Computed values

Calculations on HfPtS4 (C2/m) with rev-vdW-DF2 yield an atomic volume of 21 A^3/atom.